Calculated properties

Crystal	Symmetry	Method	Result
Zr2Ta2NbCo	C2/m	r²SCAN	ρ 10.35 g/cc; mean NN distance 2.774 Å; a 8.931 Å; lattice constant b 5.579 Å; unit-cell parameter c 5.272 Å; lattice parameter β (conventional cell) 121.7 degrees
CsLi3Ta4S12	Im-3	r²SCAN	ρ 5.256 g/cc; mean NN distance 2.500 Å; a 9.274 Å; mean bond length between the S site and its 3 nearest neighbours 2.464 Å